{"compound": "a-SiO2 with a surface OH coverage of 4.1 per nm²", "system": "reaction CCTBA → Co2(CO)5(C6H10)* + CO (CCTBA = dicobalt hexacarbonyl tert-butylacetylene), in-plane cell area 1.45 nm²", "method": "HSE06-D3(BJ)//r²SCAN+rVV10", "remark": "not checked against measurements; its electronic state is in doubt; one patch of a glass that a learned potential made; the slab has a lower form", "reaction energy from the separated reactants to the adsorbed products [eV]": 0.27, "reaction energy including product desorption, relative to the separated reactants [eV]": 0.54, "desorption energy of the gaseous by-product [eV]": 0.27}
{"compound": "CH2CHCHCCHCH* dissociation into CHCHCCHCH* and CH2* on Cu(111)", "method": "rev-vdW-DF2", "remark": "not checked against measurements", "ΔE_rxn (species adsorbed separately) [eV]": 1.39}